First-principles data

With PBEsol, we obtain for oxygen vacancy in TiN(001)/a-SiO2/TiN(001) stack with 1.7 extra O atoms per nm² (N = 8.6×10¹³ cm⁻², 1.9 Å from the electrode's outermost plane at interface 2, site with 1 Si and 1 Ti bonds) (remark: one site in one model) a number of Bader electrons that the electrode gains from the defect of 0.17.